Calculated properties

With HSE06, we obtain for the Al_{Sn}–Zn_{Sn} complex in cassiterite (SnO2) (remark: the host may rearrange around Al_Sn–Zn_Sn(0); shallow levels aren't counted) a highest stable charge of 0 e.
Calculations on the (001) surface of Ba3Ce2(CO3)5F2 (C2/m) (ending in 2 O over BaC, from the bulk band edges) with r2SCAN+U yield an ionization potential of 3.5 eV.
Calculations on a Heusler Ru2TiSi(111) slab (Ru-terminated, with Si beneath, from the bulk band edges) with HSE06 yield an electron affinity of 3.1 eV.
Calculations on a Te(110) slab (C2/m) (Te-terminated, with Te and Te beneath) with r2SCAN+rVV10 yield a work function of 4.7 eV. In the lab, Te (amorphous) shows a work function of 4.95 eV.
Calculations on a chemically disordered alloy of SiSSe (Ibam) with HSE06 yield a calculated band gap with spin-orbit coupling of 3.13 eV, a calculated least direct gap of 3.44 eV and a calculated gap bowing of 0.56 eV.
Calculations on a Ca2Pt3O8(0001) slab (R-3m) (Ca-terminated, with 3 O beneath) with r2SCAN yield an outer atoms move out from slab middle (Ca) of -0.45 Å.
With HSE06, we obtain for a Pd2US4(101) slab (I41/a) (S-terminated, with S and US beneath, from the bulk band edges) an electron affinity of 5.1 eV.
With r2SCAN+rVV10 with HSE06 band edges, we obtain for the point defect Si_{Ga} in GaAlTe3 (Cc) (remark: further charges may be stable) a zero phonon line (hole capture at charge -1) of 1.00 eV and a relaxation energy (hole capture at charge -1) of 0.66 eV.
Calculations on a chemically disordered alloy of MgVAlO4 (I41/amd) with HSE06 yield a calculated band gap of 2.9 eV.
With r2SCAN+rVV10, we obtain for Si and Te on each other's sites in Y8SiTe3Se3 (R-3m) (charge: 0) an energy to exchange two nearby atoms of 0.35 eV.
Calculations on chalcopyrite CdSiAs2 (I-42d) with r2SCAN yield a formation energy of -0.2 eV/atom. When it is measured, the formation enthalpy is -74.5 kJ/mol.
With r2SCAN, we obtain for the neutral point defect V_{Rh} in Sr3YRhO6 (R-3c) (Rh-rich chemical potentials) a unrelaxed formation energy of 7.14 eV.
With HSE06, we obtain for Fe on Ca's site in Sr2CaO3 (P-3m1) a transition level above valence band (+2/+1) of 0.29 eV, a transition level below conduction band (+2/+1) of 4.58 eV, a transition level above valence band (+1/0) of 2.26 eV, a transition level below conduction band (+1/0) of 2.61 eV, a transition level above valence band (0/-1) of 4.50 eV and a transition level below conduction band (0/-1) of 0.37 eV.
Calculations on the point defect Si_{B} in calcite-type ScBO3 (R-3c) with r2SCAN with HSE06 band edges yield an emission width at 300 K (hole capture at charge 0) of 0.86 eV.
Calculations on the point defect Sn_{Sr} in Sr6SnO8 (Fm-3m) with HSE06 (remark: further charges may be stable) yield a transition level above valence band (+2/0) of 2.57 eV and a transition level below conduction band (+2/0) of 1.39 eV.
Calculations on the (111) surface of TcAl6 (Cmcm) (ending in Al over Al and 2 Al) with r2SCAN yield a surface energy of 1.3 J/m2.
With r2SCAN+rVV10 with HSE06 band edges, we obtain for the point defect Va_{O} in VOF3 (P21/c) (remark: further charges may be stable) a transition level above valence band (+2/+1) of 1.26 eV, a transition level below conduction band (+2/+1) of 4.13 eV, a transition level above valence band (+1/0) of 3.51 eV and a transition level below conduction band (+1/0) of 1.89 eV.
Calculations on the point defect N_{O} in scheelite-type SrCrO4 with r2SCAN with HSE06 band edges (remark: further charges may be stable) yield a zero phonon line (hole capture at charge -1) of 2.17 eV, a relaxation energy (hole capture at charge -1) of 0.95 eV, a mean phonon energy (hole capture at charge -1) of 57 meV, a lower bound on the Huang Rhys factor (hole capture at charge -1) of 16.8, a classical barrier to nonradiative capture (hole capture at charge -1) of 0.39 eV and an emission peak if radiative (hole capture at charge -1) of 1.22 eV.
Calculations on Li on Zn's site in RbZn4(BO3)3 (P2/c) (site 4g at 0.49 0.15 0.12) with r2SCAN with HSE06 band edges (remark: further charges may be stable) yield a zero phonon line (electron capture at charge 0) of 3.24 eV, a relaxation energy (electron capture at charge 0) of 1.08 eV, a mean phonon energy (electron capture at charge 0) of 84 meV, a classical barrier to nonradiative capture (electron capture at charge 0) of 1.08 eV, an emission peak if radiative (electron capture at charge 0) of 2.16 eV and an emission width at 300 K (electron capture at charge 0) of 0.74 eV.
With r2SCAN with HSE06 band edges, we obtain for the point defect Ge_{Be} in Ag2BeGeS4 (I-4) (in the growth environment that most promotes this defect) (remark: further charges may be stable) a formation energy with Fermi level at valence band top (charge +2) of -1.26 eV, a formation energy with Fermi level at valence band top (charge +1) of 0.06 eV, a formation energy with Fermi level at valence band top (charge 0) of 1.22 eV, a formation energy with Fermi level at valence band top (charge -1) of 3.84 eV and a formation energy with Fermi level at valence band top (charge -2) of 6.38 eV.
With r2SCAN, we obtain for a rock salt HfC(110) slab (Fm-3m) (terminated by half a layer of HfC, with HfC beneath) a work function of 3.9 eV. In the lab, HfC (Fm-3m) shows a work function of 3.47 eV (298 K).
With r2SCAN, we obtain for the (010) surface of ScGe3 (Cmcm) (ending in 2 Ge over Sc) a tensile surface stress averaged over directions of 1.7 N/m.
Calculations on a ZnAl2GeN4(101) slab (I-42m) (terminated by half a layer of Zn, with N beneath, from the bulk band edges) with HSE06 yield an ionization potential of 6.6 eV.
Calculations on the point defect Se_{P} in CdSbP (C2) with DD-RSH-CAM yield a transition level above valence band (+1/0) of 0.65 eV and a transition level below conduction band (+1/0) of 0.00 eV.